Compound; Symmetry; Case; Method; Bader charge of Os at the site nearest the fault plane [e]; d_min(Os–Ru) at the site closest to the fault plane [Å]; off-center displacement of Os at the site closest to the fault plane [Å]; Osmium Bader net charge away from the fault (bulk-like site) [e]; Shortest nearest-neighbour distance d(Os–Ru) at a site remote from the fault [Å]; off-center displacement of Os far from the fault [Å]
Ru; Fm-3m; Os on Ru's site at the intrinsic stacking fault on (111); r²SCAN (VASP); 0.0; 2.616; 0.00; -0.1; 2.676; 0.00